Computed values

| compound | space group | system | functional | result |
|---|---|---|---|---|
| MoCo8 | I4/mmm | - | DFT-PBEsol | volume 10.7 Å³/atom |
| monoclinic calcium palladium antimonide Ca2Pd6Sb | C2/m, monoclinic | Li-on-Pd substitution (Li_Pd) (10-fold site), 1 in every 24 substituted | DFT-PBEsol | density of states within about 0.4 eV of the Fermi level 0.464 states/eV per atom |
| Cd2HgS3 | Cmc21 | (010) surface, 7.2 Å film | DFT-HSE06 | surface energy 0.28 J/m2 |
| Ta5VN10 | Amm2 | - | DFT-r2SCAN | volume 12.5 Å³/atom |
| TaW5 | C2/m | - | DFT-r2SCAN | lattice constant a 10.09 Å; lattice constant b 3.186 Å; lattice constant c 6.374 Å |
| orthorhombic indium bismuth telluride In2BiTe(001) surface | Cmcm, orthorhombic | 6.1 Å thick film | DFT-r2SCAN | computed band gap 0.00 eV |
| rhombohedral calcium mercury iodide Ca2HgI4 | R-3m, rhombohedral | 2D sheet, 1 monolayer | rVV10 | ionization potential 6.25 eV |
| cubic lithium copper silicide LiCu2Si | Fm-3m, cubic | Cd-on-Cu substitution (Cd_Cu), 1 in every 16 substituted | DFT-PBEsol | density of states within about 0.4 eV of the Fermi level 0.210 states/eV per atom |
| orthorhombic Sr-Pd-Ga compound Sr2Pd2Ga | Fdd2, orthorhombic | - | PET-OMAD-S (machine-learned potential) | formation energy -0.67 eV/atom |
| Pt-Zn-Ga compound Pt2ZnGa2 | - | (100)-oriented film, roughly 14 angstroms thick, using the ordered phase's crystallographic axes | DFT-PBEsol | work function 4.94 eV |
| tetragonal lanthanum rhodium phosphide LaRh2P2 | I4/mmm, tetragonal | - | HISS | computed band gap 0.00 eV |
| Mo8Co3Ir5 | Fmm2 | - | DFT-PBEsol | density of states within about 0.4 eV of the Fermi level 0.826 states/eV per atom; energy of mixing from MoIr and MoCo in the Pmma structure 13.97 meV/atom |